With DFT (PBEsol), we obtain for Co2RuSi3 (P4/mmm, no. 123) a ρλ along the c-axis of 37.12 10⁻¹⁶ Ω m².

With PW91, we obtain for Ba2BiTaO6 (Fm-3m) a formation enthalpy of -2.67 eV/atom.

With DFT (LDA), we obtain for As2O5 (Fdd2, no. 43) (+2.4% (100) biaxial strain, out-of-plane dimension fixed) (remark: doubtful) a m_h* (harmonic average over directions) of 2.770 m_0.

Calculations on Ga4Te2SeS (P3m1, no. 156) with PBE+D3(BJ) yield an elastic stiffness constant C33 of 33.86 GPa and an elastic stiffness constant C44 of 9.98 GPa.

With DFT (PBEsol), we obtain for Ge3Si3N8 (Pm, no. 6) (biaxially strained by -1% in the (100) plane) (remark: doubtful) a m_h* (harmonic average over directions) of 1.657 m_0.

Calculations on AlGaIn2Sb4 (P3m1, no. 156) (-3.6% (11-20) biaxial strain, out-of-plane dimension fixed) with DFT (PBE) yield a mean nearest-neighbor separation of 2.686 Å, a d_min(Al–first shell) of 2.634 Å and a longest Al–neighbour distance in the first coordination sphere of 2.692 Å.

With r²SCAN+D3(BJ), we obtain for BAl3P2As2 (P3m1, no. 156) a lowest optical-branch frequency at the BZ center (negative for an imaginary mode) of 70.89 cm-1.

Calculations on Al6N5P (Cm, no. 8) with DFT (PBEsol) yield an Al-site bond distance averaged over the first neighbor shell of 1.945 Å.

With DFT (PBE), we obtain for Li3AuO2 (R-3c) a formation enthalpy of -1.31 eV/atom.

With PET-OMat-S (machine-learned potential), we obtain for SnSi2 (P3m1, no. 156) a cell volume per atom of 25.0 Å³/atom.

Calculations on Cu3Ni (Pmmm, no. 47) with PET-OMat-S (machine-learned potential) yield a cell volume per atom of 11.5 Å³/atom.

Calculations on HgZnS2 (P3m1) with Stillinger-Weber (force field) yield a bulk modulus of 85 GPa.